{"compound": "ZnSbTe2Cl", "space_group": "C2/m", "method": "DFT (PBEsol)", "formation energy [eV/atom]": -0.4}
{"compound": "Mo3FeS4", "space_group": "P-1", "method": "DFT (PBEsol)", "magnetic moment [μB/atom]": 0.4}
{"compound": "Pt2AuPd5", "space_group": "I4/mmm", "method": "EAM (force field)", "volume [Å³/atom]": 15}
{"compound": "Rb2TaF2Br4", "space_group": "C2/m", "system": "Se substituting for Br (site 2 of 2), 1 in 16", "method": "r²SCAN+SOC", "density of states within about 0.4 eV of the Fermi level [states/eV per atom]": 0.259}